the first intermediate in the aqueous cleavage of the Si-O bond of Si(NH2)2(OH)-OSiH3 (a cluster model of silicon oxynitride) by HF (3 further explicit waters, etchant at 1 mol/L, associative path; at this point: adduct) was studied in ωB97M-V/SMD//B3LYP-D4, where its Si-O Wiberg bond order (bond to the leaving group) equals 0.65, its IAO atomic charge at the Si centre equals 1.81 e and its partial charge on the leaving oxygen from intrinsic atomic orbital analysis equals -1.03 e.

Within ωB97M-V/SMD//B3LYP-D4, the first intermediate in the aqueous cleavage of the Si-O bond of Si(OSiH3)3-OH (a cluster model of SiO2) by water (3 further explicit waters, in pure water, associative path; at this point: adduct) is found to have a Si-O Wiberg bond order (bond to the leaving group) of 0.70, an IAO atomic charge at the Si centre of 1.87 e and a partial charge on the leaving oxygen from intrinsic atomic orbital analysis of -0.87 e.

Within ωB97M-V/SMD//B3LYP-D4, the second transition state in the aqueous cleavage of the Si-O bond of Si(CH3)3-OSiH3 (a cluster model of a low-k organosilicate) by F⁻ (3 further explicit waters, etchant at 1 mol/L, associative path; at this point: Si-O breaks) is found to have a Si-O Wiberg bond order (bond to the leaving group) of 0.23, an IAO atomic charge at the Si centre of 1.58 e and a partial charge on the leaving oxygen from intrinsic atomic orbital analysis of -1.02 e.

TS1 for Si–O cleavage by HF in the SiO$_2$ cluster model Si(OSiH$_3$)(OH)$_2$-OSiH$_3$ in aqueous solution (4 further explicit waters, etchant at 1 mol/L, associative path; at this point: Si-F forms) was studied in ωB97M-V/SMD//B3LYP-D4, where its Si-O Wiberg bond order (bond to the leaving group) equals 0.72, its IAO atomic charge at the Si centre equals 1.91 e, its partial charge on the leaving oxygen from intrinsic atomic orbital analysis equals -1.01 e and its WBI(Si–F, forming) equals 0.19.

the second intermediate in the aqueous cleavage of the Si-O bond of Si(OH)3-OSi(OH)F2 (a cluster model of SiO2) by HF with H3O⁺ (3 further explicit waters, etchant at 1 mol/L, its parts already together, associative path; at this point: adduct) was studied in ωB97M-V/SMD//B3LYP-D4, where its Si-O Wiberg bond order (bond to the leaving group) equals 0.52, its IAO atomic charge at the Si centre equals 1.94 e, its partial charge on the leaving oxygen from intrinsic atomic orbital analysis equals -1.04 e and its WBI of the newly formed Si–F bond equals 0.50.

the fourth transition state in the aqueous cleavage of the Si-O bond of Si(NH2)2(OH)-OSiH3 (a cluster model of silicon oxynitride) by H3PO4 (3 further explicit waters, etchant at 1 mol/L, associative path; at this point: 2 H transfers) was studied in ωB97M-V/SMD//B3LYP-D4, where its Si-O Wiberg bond order (bond to the leaving group) equals 0.46, its IAO atomic charge at the Si centre equals 1.78 e and its partial charge on the leaving oxygen from intrinsic atomic orbital analysis equals -0.89 e.

the third intermediate in the aqueous cleavage of the Si-O bond of SiF3-OGe(OH)3 (a cluster model of SiGe's oxide) by acid hydrolysis with H3O⁺ (3 further explicit waters, etchant at 1 mol/L, associative path; at this point: adduct) was studied in ωB97M-V/SMD//B3LYP-D4, where its Si-O Wiberg bond order (bond to the leaving group) equals 0.44, its IAO atomic charge at the Si centre equals 2.04 e and its partial charge on the leaving oxygen from intrinsic atomic orbital analysis equals -0.83 e.

Within ωB97M-V/SMD//B3LYP-D4, TS1 for Si–O cleavage by H$_2$SO$_4$ in the SiO$_2$ cluster model Si(OSiH$_3$)$_2$(OH)-OSiH$_3$ in aqueous solution (3 further explicit waters, etchant at 1 mol/L, its parts already together, associative path; at this point: Si-O forms and H transfer) is found to have a Si-O Wiberg bond order (bond to the leaving group) of 0.48, an IAO atomic charge at the Si centre of 1.87 e, a partial charge on the leaving oxygen from intrinsic atomic orbital analysis of -0.89 e and a WBI(Si–O, forming) of 0.37.

aqueous Si(OSiH3)2Cl-OSiH3 (before any attack on the bond shown by the dash) was studied in ωB97M-V/SMD//B3LYP-D4, where its Si-O Wiberg bond order (bond to the leaving group) equals 0.75, its IAO atomic charge at the Si centre equals 1.79 e, its partial charge on the leaving oxygen from intrinsic atomic orbital analysis equals -1.01 e, its highest occupied orbital eigenvalue ε$_H$ equals -11.166 eV and its lowest virtual orbital energy ε$_L$ (possibly a diffuse state) equals 0.632 eV.

the first transition state in the aqueous cleavage of the Si-O bond of Si(CH3)3-OSi(CH3)2(OSi(CH3)3) by OH⁻ (3 further explicit waters, etchant at 1 mol/L, associative path; at this point: Si-O forms) was studied in ωB97M-V/SMD//B3LYP-D4, where its Si-O Wiberg bond order (bond to the leaving group) equals 0.56, its IAO atomic charge at the Si centre equals 1.52 e, its partial charge on the leaving oxygen from intrinsic atomic orbital analysis equals -1.03 e and its WBI(Si–O, forming) equals 0.27.

Within ωB97M-V/SMD//B3LYP-D4, the intermediate in the aqueous cleavage of the Si-O bond of Si(OH)2-O in the ring Si(OH)2O(Si(OH)2O)3 (a cluster model of SiO2) by OH⁻ (3 further explicit waters, etchant at 1 mol/L, associative path; at this point: adduct) is found to have a Si-O Wiberg bond order (bond to the leaving group) of 0.64, an IAO atomic charge at the Si centre of 1.87 e and a partial charge on the leaving oxygen from intrinsic atomic orbital analysis of -1.02 e.

Within ωB97M-V/SMD//B3LYP-D4, the first transition state in the aqueous cleavage of the Si-O bond of Si(CH3)(OH)2-OSiH3 (a cluster model of a low-k organosilicate) by two HF (3 further explicit waters, etchant at 1 mol/L, its parts already together, associative path; at this point: Si-F forms) is found to have a Si-O Wiberg bond order (bond to the leaving group) of 0.61, an IAO atomic charge at the Si centre of 1.81 e, a partial charge on the leaving oxygen from intrinsic atomic orbital analysis of -1.02 e and a WBI(Si–F, forming) of 0.23.

Within ωB97M-V/SMD//B3LYP-D4, aqueous Si(CH3)3-OSi(CH3)3 (before any attack on the bond shown by the dash) is found to have a Si-O Wiberg bond order (bond to the leaving group) of 0.73, an IAO atomic charge at the Si centre of 1.59 e, a partial charge on the leaving oxygen from intrinsic atomic orbital analysis of -0.99 e, a highest occupied orbital eigenvalue ε$_H$ of -9.890 eV and a lowest virtual orbital energy ε$_L$ (possibly a diffuse state) of 1.028 eV.

the intermediate in the aqueous cleavage of the Si-O bond of Si(CH(CH3)2)(OH)2-OSiH3 (a cluster model of a low-k film or a silane's monolayer) by acid hydrolysis with H3O⁺ (3 further explicit waters, etchant at 1 mol/L, associative path; at this point: adduct) was studied in ωB97M-V/SMD//B3LYP-D4, where its Si-O Wiberg bond order (bond to the leaving group) equals 0.45, its IAO atomic charge at the Si centre equals 1.77 e and its partial charge on the leaving oxygen from intrinsic atomic orbital analysis equals -0.86 e.

the first intermediate in the aqueous cleavage of the Si-O bond of Si(OH)3-OTi(OH)3 (a cluster model of a silicate of Ti) by H3PO4 (3 further explicit waters, etchant at 1 mol/L, associative path; at this point: adduct) was studied in ωB97M-V/SMD//B3LYP-D4, where its Si-O Wiberg bond order (bond to the leaving group) equals 0.67, its IAO atomic charge at the Si centre equals 1.87 e and its partial charge on the leaving oxygen from intrinsic atomic orbital analysis equals -0.84 e.

the first transition state in the aqueous cleavage of the Si-O bond of Si(CH=CH2)(OH)2-OSiH3 (a cluster model of a low-k film or a silane's monolayer) by water (helped by H3PO4) (3 further explicit waters, etchant at 1 mol/L, associative path; at this point: Si-O forms) was studied in ωB97M-V/SMD//B3LYP-D4, where its Si-O Wiberg bond order (bond to the leaving group) equals 0.66, its IAO atomic charge at the Si centre equals 1.78 e, its partial charge on the leaving oxygen from intrinsic atomic orbital analysis equals -1.02 e and its WBI(Si–O, forming) equals 0.22.

Within ωB97M-V/SMD//B3LYP-D4, the intermediate in the aqueous cleavage of the Si-O bond of Si(OH)2-O in the ring Si(OH)2O(Si(OH)2O) (a cluster model of strained SiO2) by F⁻ (3 further explicit waters, etchant at 1 mol/L, associative path; at this point: adduct) is found to have a Si-O Wiberg bond order (bond to the leaving group) of 0.44, an IAO atomic charge at the Si centre of 1.91 e, a partial charge on the leaving oxygen from intrinsic atomic orbital analysis of -1.07 e and a WBI of the newly formed Si–F bond of 0.51.

TS2 (Si–O hydrolysis assisted by H$_2$SO$_4$, SiO$_2$ model cluster SiF$_3$-OSiH$_3$, aqueous phase) (3 further explicit waters, etchant at 1 mol/L, its parts already together, associative path; at this point: H transfer) was studied in ωB97M-V/SMD//B3LYP-D4, where its Si-O Wiberg bond order (bond to the leaving group) equals 0.71, its IAO atomic charge at the Si centre equals 2.02 e and its partial charge on the leaving oxygen from intrinsic atomic orbital analysis equals -1.02 e.

the first transition state in the aqueous cleavage of the Si-O bond of Si(OCH3)2(CH=CH2)-OCH3 by acid hydrolysis with H3O⁺ (3 further explicit waters, etchant at 1 mol/L, associative path; at this point: Si-O forms and H transfer) was studied in ωB97M-V/SMD//B3LYP-D4, where its Si-O Wiberg bond order (bond to the leaving group) equals 0.50, its IAO atomic charge at the Si centre equals 1.77 e, its partial charge on the leaving oxygen from intrinsic atomic orbital analysis equals -0.58 e and its WBI(Si–O, forming) equals 0.17.

the second intermediate in the aqueous cleavage of the Si-O bond of Si(OH)2F-OSi(OH)3 (a cluster model of SiO2) by HF2⁻ with NH4⁺ (3 further explicit waters, etchant at 1 mol/L, its parts already together, associative path; at this point: adduct) was studied in ωB97M-V/SMD//B3LYP-D4, where its Si-O Wiberg bond order (bond to the leaving group) equals 0.37, its IAO atomic charge at the Si centre equals 1.98 e and its partial charge on the leaving oxygen from intrinsic atomic orbital analysis equals -0.88 e.

the fourth transition state in the aqueous cleavage of the Si-O bond of Si(OSiH3)2(OH)-OSiH3 (a cluster model of SiO2) by water (helped by H2PO4⁻) (3 further explicit waters, etchant at 1 mol/L, associative path; at this point: Si-O breaks) was studied in ωB97M-V/SMD//B3LYP-D4, where its Si-O Wiberg bond order (bond to the leaving group) equals 0.21, its IAO atomic charge at the Si centre equals 1.89 e and its partial charge on the leaving oxygen from intrinsic atomic orbital analysis equals -0.87 e.

Within ωB97M-V/SMD//B3LYP-D4, the second transition state in the aqueous cleavage of the Si-O bond of Si(CH3)(OH)2-OH (a cluster model of a low-k organosilicate) by H3PO4 (3 further explicit waters, etchant at 1 mol/L, associative path; at this point: Si-O breaks) is found to have a Si-O Wiberg bond order (bond to the leaving group) of 0.18, an IAO atomic charge at the Si centre of 1.81 e and a partial charge on the leaving oxygen from intrinsic atomic orbital analysis of -0.76 e.

Within ωB97M-V/SMD//B3LYP-D4, the first transition state in the aqueous cleavage of the Si-O bond of Si(CH3)-O at a corner of the cage Si4O6, whose other corners bear H (a cluster model of a low-k organosilicate) by HF with H3O⁺ (3 further explicit waters, etchant at 1 mol/L, its parts already together, associative path; at this point: Si-F forms and 2 H transfers) is found to have a Si-O Wiberg bond order (bond to the leaving group) of 0.60, an IAO atomic charge at the Si centre of 1.78 e, a partial charge on the leaving oxygen from intrinsic atomic orbital analysis of -1.03 e and a WBI(Si–F, forming) of 0.23.

Within ωB97M-V/SMD//B3LYP-D4, the third intermediate in the aqueous cleavage of the Si-O bond of Si(OPO(OH)2)(OSiH3)2-OSiH3 (a cluster model of SiO2) by water (3 further explicit waters, in pure water, associative path; at this point: adduct) is found to have a Si-O Wiberg bond order (bond to the leaving group) of 0.39, an IAO atomic charge at the Si centre of 1.87 e and a partial charge on the leaving oxygen from intrinsic atomic orbital analysis of -0.85 e.

the first intermediate in the aqueous cleavage of the Si-O bond of SiF3-OSO2OH (a cluster model of SiO2 in sulfuric acid) by OH⁻ (3 further explicit waters, etchant at 1 mol/L, associative path; at this point: adduct) was studied in ωB97M-V/SMD//B3LYP-D4, where its Si-O Wiberg bond order (bond to the leaving group) equals 0.64, its IAO atomic charge at the Si centre equals 2.04 e and its partial charge on the leaving oxygen from intrinsic atomic orbital analysis equals -0.96 e.

the second transition state in the aqueous cleavage of the Si-O bond of Si(OH)3-OSiF3 (a cluster model of SiO2) by H3PO4 (3 further explicit waters, etchant at 1 mol/L, associative path; at this point: Si-O breaks and H transfer) was studied in ωB97M-V/SMD//B3LYP-D4, where its Si-O Wiberg bond order (bond to the leaving group) equals 0.21, its IAO atomic charge at the Si centre equals 1.92 e and its partial charge on the leaving oxygen from intrinsic atomic orbital analysis equals -1.03 e.

Within ωB97M-V/SMD//B3LYP-D4, the second transition state in the aqueous cleavage of the Si-O bond of SiF3-OPO(OH)2 (a cluster model of phosphosilicate glass) by HF2⁻ (3 further explicit waters, etchant at 1 mol/L, associative path; at this point: 2 H transfers) is found to have a Si-O Wiberg bond order (bond to the leaving group) of 0.64, an IAO atomic charge at the Si centre of 2.04 e and a partial charge on the leaving oxygen from intrinsic atomic orbital analysis of -0.99 e.

the first transition state in the aqueous cleavage of the Si-O bond of Si(OCH3)2(CH2OC(O)(CH2CH2CH3))-OCH3 by acid hydrolysis with H3O⁺ (3 further explicit waters, etchant at 1 mol/L, associative path; at this point: Si-O forms and H transfer) was studied in ωB97M-V/SMD//B3LYP-D4, where its Si-O Wiberg bond order (bond to the leaving group) equals 0.76, its IAO atomic charge at the Si centre equals 1.75 e, its partial charge on the leaving oxygen from intrinsic atomic orbital analysis equals -0.75 e and its WBI(Si–O, forming) equals 0.19.

the second intermediate in the aqueous cleavage of the Si-O bond of Si(NHSiH3)2(OH)-OSiH3 (a cluster model of silicon oxynitride) by acid hydrolysis with H3O⁺ (3 further explicit waters, etchant at 1 mol/L, associative path; at this point: adduct) was studied in ωB97M-V/SMD//B3LYP-D4, where its Si-O Wiberg bond order (bond to the leaving group) equals 0.67, its IAO atomic charge at the Si centre equals 1.83 e and its partial charge on the leaving oxygen from intrinsic atomic orbital analysis equals -1.02 e.

the second transition state in the aqueous cleavage of the Si-O bond of Si(OSi(OH)3)2F-OSi(OH)3 (a cluster model of SiO2) by HF2⁻ (3 further explicit waters, etchant at 1 mol/L, associative path; at this point: H transfer) was studied in ωB97M-V/SMD//B3LYP-D4, where its Si-O Wiberg bond order (bond to the leaving group) equals 0.41, its IAO atomic charge at the Si centre equals 1.98 e and its partial charge on the leaving oxygen from intrinsic atomic orbital analysis equals -0.91 e.

the third transition state in the aqueous cleavage of the Si-O bond of SiH-O at a corner of the cage Si4O6, whose other corners bear H (a cluster model of hydrogen silsesquioxane) by OH⁻ (3 further explicit waters, etchant at 1 mol/L, associative path; at this point: Si-O breaks) was studied in ωB97M-V/SMD//B3LYP-D4, where its Si-O Wiberg bond order (bond to the leaving group) equals 0.28, its IAO atomic charge at the Si centre equals 1.59 e and its partial charge on the leaving oxygen from intrinsic atomic orbital analysis equals -1.05 e.

the first intermediate in the aqueous cleavage of the Si-O bond of Si(OH)3-OSn(OH)3 (a cluster model of a silicate of Sn) by F⁻ (3 further explicit waters, etchant at 1 mol/L, associative path; at this point: adduct) was studied in ωB97M-V/SMD//B3LYP-D4, where its Si-O Wiberg bond order (bond to the leaving group) equals 0.64, its IAO atomic charge at the Si centre equals 1.90 e, its partial charge on the leaving oxygen from intrinsic atomic orbital analysis equals -1.08 e and its WBI of the newly formed Si–F bond equals 0.46.